First-principles data

- Sc3YC2 (space group No. 166): SCAN (remark: doubtful: it includes the strain energy of another functional's geometry) mixing energy relative to Y2C and Sc2C in the R-3m structure 20.00 meV atom⁻¹